PBEsol predicts that a neutral P interstitial in GaAl2N2P (P3m1) (24-atom cell) has a density of states N(E) averaged over approximately EF ± 0.4 eV of 0.101 states/eV per atom.

HISS predicts that a (1 0 0)-oriented tetragonal YFe2Ge2 surface (I4/mmm, No. 139) (3.9 Å film) (remark: doubtful) has a vacuum work function of 4.40 eV.

PBEsol predicts that P_i[0] in orthorhombic Ga6NP5 (C222, No. 21) (24-atom cell, from the pure elements) has a ΔEf of 2.60 eV.

TPSS predicts that trigonal CaBi2O6 (P-31m, No. 162) (remark: doubtful: it includes the strain energy of another functional's geometry) has a formation energy of -1.39 eV atom⁻¹.

PET-OMat-S (machine-learned potential) gives B_C in orthorhombic Zr4SiC2 (Cmcm, No. 63) (1 in 8) a ΔE_sub of 0.93 eV.

r2SCAN predicts that Ra substituting for K (site 1 of 2) in FrK3Cl4 (Cmmm) (1 in 12) has a unit-cell edge length a of 9.466 angstrom, a b lattice parameter of 13.27 angstrom, a unit-cell parameter c of 4.634 angstrom, a doped-site bond distance d_avg, averaged over the 6 nearest neighbours of 3.150 angstrom and a relative change in volume per atom of 4.048 %.

HSE06 predicts that a (1 0 1)-oriented tetragonal AgAl6 surface (I4/mmm, No. 139) (8.6 Å film) has a density of states N(E) averaged over approximately EF ± 0.2 eV of 0.350 states/eV per atom.

r2SCAN gives the (10-10) surface of Mo2Zn (P-3m1) (15.3 Å film) a vacuum work function of 3.89 eV.

LDA predicts that a (1 1 0)-oriented tetragonal Sc3Zn2Ga surface (P4/mmm, No. 123) (9.3 Å film) has a density of states N(E) averaged over approximately EF ± 0.2 eV of 1.132 states/eV per atom.

HSE06 predicts that a (001) film of LaPd4Sn6 (about 10 Å thick (on the ordered crystal's own axes), with Pb for the outermost Sn) has a density of states N(E) averaged over approximately EF ± 0.2 eV of 0.329 states/eV per atom.

r2SCAN gives V_Y[0] (next to 3 As and 3 Bi) in triclinic Y6As2SbBi3 (P-1, No. 2) (36-atom cell, from the pure elements) a ΔEf of 4.88 eV.

r2SCAN predicts that hexagonal Hf5TiTe6 (P-62m, No. 189) has a density of states N(E) averaged over approximately EF ± 0.4 eV of 0.250 states/eV per atom and a ΔH_mix relative to TiTe (P-6m2) and HfTe (P-6m2) of 4.028 meV per atom.

HSE06+D3(BJ) gives V_Ta[0] (site 2 of 2) in trigonal Ta2W2SSe7 (P3m1, No. 156) (48-atom cell) a density of states N(E) averaged over approximately EF ± 0.4 eV of 0.249 states/eV per atom.

r2SCAN+D3(BJ) gives a (010) film of Al2BAs3 (about 11 Å thick (on the ordered crystal's own axes), with Sb for the outermost As) a vacuum work function of 3.89 eV.

LDA predicts that cubic BaGe2 (P4332, No. 212) (remark: doubtful: it includes the strain energy of another functional's geometry) has a formation energy of -0.56 eV atom⁻¹.

rVV10 gives monoclinic HfTa2Se6 (C2/m, No. 12) a cell volume per atom of 23.6 Å3/atom.

HSE06 predicts that a (10-11)-oriented trigonal PtAg2 surface (P-3m1, No. 164) (9.2 Å film) has a calculated band gap of 0.00 eV.

r2SCAN predicts that a (1 1 0)-oriented monoclinic Mg3MoN4 surface (C2/m, No. 12) (11.2 Å film) has an ionization potential (IP) of 4.52 eV.

PBEsol predicts that monoclinic Mg6STeSe4 (C2/m, No. 12) has a mean high-frequency relative permittivity of 6.853 and an isotropically averaged refractive index n(λ → ∞) of 2.618.

r2SCAN+SOC predicts that Ti_i[0] in tetragonal HfTi4N4 (I4/m, No. 87) (36-atom cell) has a density of states N(E) averaged over approximately EF ± 0.4 eV of 0.470 states/eV per atom.

HISS gives a (11-20)-oriented trigonal AgCuAl4 surface (P3m1, No. 156) (7.1 Å film) (remark: doubtful) a vacuum work function of 4.09 eV.

r2SCAN predicts that a neutral Nb vacancy in K3NbSe2Te2 (Fmm2) (32-atom cell) (remark: doubtful: the result may have an error that comes from the set-up or the analysis) has an avg. 1NN radial relaxation around the defect (+ outward, − inward) of -0.685 angstrom.

N12 gives a (0 1 0)-oriented orthorhombic Ca6IrAg5 surface (Cmmm, No. 65) (7.6 Å film) a vacuum work function of 2.82 eV.

HSE06 gives hexagonal Ti4InN3 (P63/mmc, No. 194) a calculated HOMO-LUMO energy gap ΔEHL of 0.000 eV.